{"formula": "CdGa2SiP4", "sg": "I-42m", "xc": "r2SCAN meta-GGA", "enthalpy of formation [eV/atom]": -0.40}
{"formula": "Gd4VO4Se3", "sg": "P2/m", "xc": "r2SCAN meta-GGA", "mass per unit volume [g/cm3]": 7.47, "formation energy ΔE_cp relative to the most competing phases [meV per atom]": 21, "E_coh [eV/atom]": 6.24}
{"formula": "rhombohedral CaZnAsF", "sg": "R-3m", "xc": "r2SCAN meta-GGA", "atomic volume [Å3/atom]": 18.2}
{"formula": "Re3Co", "sg": "P63/mmc", "xc": "r2SCAN meta-GGA", "atomic volume [Å3/atom]": 13.5}
{"formula": "monoclinic Nb3Co2Au3", "sg": "P2/m", "xc": "r2SCAN meta-GGA", "largest site-resolved magnetic moment [μB]": 1.64, "μ_0M [T]": 0.00, "abs(P(E_F)) [%]": 0.00, "energetic preference for ferromagnetism over the lowest-lying alternative ordering [meV per magnetic atom]": -29}
{"formula": "tetragonal KCu4TeS2", "sg": "P4/mmm", "xc": "r2SCAN meta-GGA", "shear modulus of elasticity [GPa]": 23, "Young's modulus [GPa]": 60}
{"formula": "BaLaSiO3N", "sg": "P212121", "case": "(010) surface", "xc": "r2SCAN meta-GGA", "remark": "perhaps lowered by a distortion", "E_surf [J/m²]": 1.10}
{"formula": "monoclinic CsK3Si2As4", "sg": "C2/m", "xc": "r²SCAN+rVV10", "mass per unit volume [g/cm3]": 3.29, "E_coh [eV/atom]": 3.13}
{"formula": "orthorhombic Ho2AlGe2(110) slab", "sg": "Immm", "xc": "r2SCAN meta-GGA", "E_surf [J/m²]": 1.14}
{"formula": "tetragonal CsSc4SiO2Te2", "sg": "P4/mmm", "xc": "r2SCAN meta-GGA", "net spin moment [μB per atom]": 0.00}
{"formula": "triclinic Fe2(SeO3)2(SeO4)", "sg": "P-1", "xc": "r²SCAN+U", "mass per unit volume [g/cm3]": 4.02, "formation energy ΔE_cp relative to the most competing phases [meV per atom]": -3}
{"formula": "monoclinic LaSbSe4(001) slab", "sg": "P21/m", "xc": "r²SCAN+D4", "workfunction [eV]": 5.17}